DFT results

Q: What does PBEsol give for Al2SnBi2 [I4/mmm]?
A: The mass per unit volume is 7.646 g/cm3, the mean nearest-neighbor separation is 2.996 angstrom, the cell parameter a is 3.921 angstrom, the unit-cell parameter c is 16.69 angstrom and the average distance from Al to its 4 nearest neighbors is 2.773 angstrom.

Task: estimate the r2SCAN result for Au3GaTe4 [I-42m].
Answer: cell parameter a 6.181 angstrom, unit-cell parameter c 12.54 angstrom, mass per unit volume 8.114 g/cm3, mean nearest-neighbor separation 2.672 angstrom and average distance from Te to its 4 nearest neighbors 2.690 angstrom

Task: estimate the PBEsol+DMFT result for WPt2Co [Cmcm].
Answer: long-time d-shell moment in the paramagnet (maximum over sites) 0.412 μ_B, maximum equal-time d-shell moment 1.503 μ_B and mass enhancement m*/m 1.373

Task: estimate the optPBE-vdW result for La2Lu2SiGeO [P4/mmm] (2 + 2 superlattice).
Answer: electronic density of states near the Fermi level (within about 0.4 eV) 0.751 states/eV per atom

Q: What does SCAN+rVV10 give for ZrSnO4 [P-421m] (2 + 2 superlattice)?
A: The conduction-band effective mass is 0.69 m₀.

Task: estimate the PBEsol+DMFT result for a two-dimensional crystal of Ni3GaTe2 (two layers, turned 180°, Te over Ni).
Answer: long-time d-shell moment in the paramagnet (maximum over sites) 0.084 μ_B, maximum equal-time d-shell moment 0.999 μ_B and mass enhancement m*/m 1.316

Q: What does HISS give for PuRh3B2 [P6/mmm]?
A: The calculated energy gap is 0.00 eV.

Q: What does GAM give for ScGaGeTe [P21/m] (2 + 2 superlattice) (remark: doubtful: it includes the strain energy of another functional's geometry)?
A: The formation enthalpy is -0.14 eV atom⁻¹.